Simulation summary

| Crystal | System | Functional | Remark | Standard deviation over sites at the top of the valence band of the formation energy (charge +2) [eV] |
|---|---|---|---|---|
| self-trapped holes (a peroxide at charge +2) in amorphous Ga-Zn oxide (Ga:Zn = 1:2) | Fermi level at the conduction band minimum, against the perfect film | HISS | a learned potential made the glass; not checked against measurements, and a related check on crystals missed | 0.61 |
| self-trapped holes (a peroxide at charge +2) in amorphous In-Ga-Zn oxide (In:Ga:Zn = 1:1:2) | relative to the perfect film, EF at the CBM | DFT-r2SCAN | a learned potential made the glass; not checked against measurements, and a related check on crystals missed | 0.21 |